Simulation summary

Crystal  Space group  System  Theory  Remark  Result
TaO(OH)₃(H₂O)₂ + C₂H₅NO₂ = Ta(C₂H₄NO₂)(OH)₄ + 2 H₂O (aqueous)  -  ligand, in any protonation state: acetohydroxamate  r2SCAN-D4/SMD//B3LYP-D4 with 12 explicit outer waters  not checked against measurements, and ωB97M-V/SMD's mean absolute error on binding constants is 1.8 log units  common logarithm of the reaction equilibrium constant at 25 °C 7.8
wurtzite Al₀.₆₇Sc₀.₃₃N doped with 8.33% Ga on the cation sites  -  (0001) film at +2% biaxial strain, one quasi-random Al28Sc16Ga4N48 cell, single domain  r²SCAN  not checked against measurements  e33 3.10 C m⁻²; e31 -0.65 C m⁻²; e15 -0.11 C m⁻²; effective thin-film piezoelectric coefficient e31,f -2.95 C m⁻²
bare Cu(111)  -  reaction HfCp(NMe2)3 → Hf(C5H5)(NMe2)2* + NMe2* (HfCp(NMe2)3 = (cyclopentadienyl)tris(dimethylamido)hafnium) at a full inhibitor layer of butyl(dimethylamino)dimethylsilane (bound by SiMe2(nBu)(NMe2) → SiC8H20N* + ½ H2; 1.3 per nm²), 1.48 nm² cell, gas at 10 Pa  transition-state theory on rev-vdW-DF2//r2SCAN+rVV10  not checked against measurements; the inhibitors move aside, over an unknown barrier; with estimated vibrations  log10 of the first-order rate constant for reaction of the adsorbed species, in s⁻¹, at 250 °C -7.2
amorphous InGaZnO₄ quenched at 270 K/ps  -  O atom (bonded to 1 In and 2 Ga; 2.88 Å from the defect) at an O vacancy (charge 0; the missing O was bonded to 2 In, 1 Ga and 1 Zn; nearest metals Ga at 1.5 Å, Zn at 2.2 Å, In at 2.3 Å, In at 2.8 Å and Ga at 3.3 Å)  r²SCAN  such values missed their lab check; a learned potential made the glass  ¹⁷O quadrupolar coupling constant C_Q 5.95 MHz; quadrupolar asymmetry 0.34
amorphous indium zinc oxide with an atomic In:Zn ratio of 1:3  -  In atom (neighbours O at 2.07, 2.07, 2.16, 2.22 and 2.35 Å; nearest metal Zn at 3.16 Å; 4.99 Å from the defect) at an O vacancy (charge +1; the missing O was bonded to 2 In and 2 Zn; nearest metals Zn at 1.8 Å, In at 2.1 Å, Zn at 2.2 Å, In at 2.9 Å and Zn at 3.0 Å)  r²SCAN  a learned potential made the glass; it may ionize in a larger cell; this form is never the stable one in HSE06  local s spin magnetization inside the PAW sphere 0.001 electrons; p-projected spin density integrated over the atomic PAW sphere 0.002 electrons; d-orbital spin population in the atom's PAW sphere 0.001 electrons
a-HfO₂ (6.7 OH/nm²)  -  F atom (bonded to 2 Hf of the surface) of reacted ClF3 (split into ClF (with no bond to the surface) and 2 × F (on Hf)), coverage 0.84 per nm²  r2SCAN ΔSCF on r2SCAN+rVV10 geometries  its lab check passed, but had no case like this; one small patch, and a learned potential made the glass; other products may be lower  F 1s core-level binding energy (CLBE, from the surface's pre-adsorption vacuum level, aligned to one measured peak) 688.91 eV
isolated system of one neutral calcium atom and one neutral yttrium atom  -  lowest electronic state found, head-on collision, by centre-of-mass energy  scalar-relativistic MP2  not checked against measurements; less sure, as one determinant describes the pair poorly  distance of closest approach at 1 eV 2.583 Å; distance of closest approach at 3 eV 2.172 Å
rhombohedral aluminum oxide (Al₂O₃)  R3̄c  corundum-type structure, in shear on (0001) along [-1100], other stresses relaxed  r²SCAN  past the first instability in r2SCAN  lowest Christoffel eigenvalue ρv² over all propagation directions at 21% shear strain 23.9 GPa
Si dangling bond back-bonded to three O atoms near the interface of SiO₂ on the polar (0001) and (000-1) faces of 4H-SiC  -  4.6 Å into the amorphous SiO2 from interface 1, the Si face, (0001), of 4H-SiC against SiO2, total charge 0, reaction: Si-H + HF → Si-F + H2  HISS + transition-state theory with a kT/h prefactor  one path at one site in one model; not checked against measurements  log10 of the zero-point-energy-corrected forward reaction frequency in Hz (s⁻¹) at 125 °C -8.3; log10 of the zero-point-energy-corrected forward reaction frequency in Hz (s⁻¹) at 400 °C 0.6; log10 of the reverse-reaction rate per second with zero-point vibrational energy correction, 125 °C -23.9; log10 of the reverse-reaction rate per second with zero-point vibrational energy correction, 400 °C -8.7
isolated system of one neutral carbon atom and one neutral lanthanum atom  -  lowest electronic state found, spin-unrestricted  scalar-relativistic r2SCAN  -  2M_S at R = 1.6 Å 1
amorphous multicomponent oxide with In, Ga and Zn cations in a mole ratio of 10:1:1  -  In atom (bonded to 5 O at 2.08 to 2.16 Å), defect-free, quenched sample 3  HSE06 on r2SCAN geometries  such values missed their lab check, which had only other elements; a learned potential made the glass  indium-115 quadrupolar coupling C_Q 200 MHz
rock salt GaN with Mg on 25% of the cation sites and Si on 25% of the cation sites  -  stress-free, one quasi-random Ga24Mg12Si12N48 cell  r2SCAN+rVV10  -  average AIM (Bader) charge of Ga 1.74 e; average AIM (Bader) charge of Si 3.11 e; average AIM (Bader) charge of Mg 1.72 e; average AIM (Bader) charge of N -2.07 e
180° domain wall on the (314̄0) plane in wurtzite MgS  -  an IDB* with a kink every 3½ cells, whose step moves those kinks  PBEsol  not checked against measurements  domain-wall energy 90 mJ/m²; Peierls energy barrier for one-step translation of the whole domain wall 45.4 mJ/m²; polarisation change across the domain wall 108.2 μC/cm²
a-WO₃ surface (4.1 OH nm⁻²) representing the native oxide of tungsten  -  reaction MoCl5 → MoCl4* + Cl* at a full inhibitor layer of butylphosphonic acid (bound by BuPO3H2 + OH* → PC4H10O3* + H2O; 1.4 per nm²), less one molecule per cell,, 1.46 nm² cell  r2SCAN+rVV10  an unconfirmed saddle; one patch of a glass that a learned potential made  Bader charge on the reacting W atom in the transition state 3.00 e; Bader charge on the reacting O atom in the transition state -0.96 e; Bader charge on the reacting Mo atom in the transition state 2.21 e; Bader charge on the reacting Cl atom in the transition state -0.54 e
gas-phase dissociative electron attachment e⁻ + SiEtF → SiF + C2H5⁻  -  -  B2GP-PLYP-D3(BJ)//ωB97X-D3(BJ)  not checked against measurements  thermochemical threshold at 0 K 3.28 eV
the gas-phase insertion WF6 + SiH2 → W(SiH2F)F5  -  -  PW6B95-D3(BJ)//ωB97X-D3(BJ)  the same calculation in ωB97M-V missed its lab check on activation energies  singlet TS enthalpy relative to isolated reactants (T = 298 K) 1.4 kJ/mol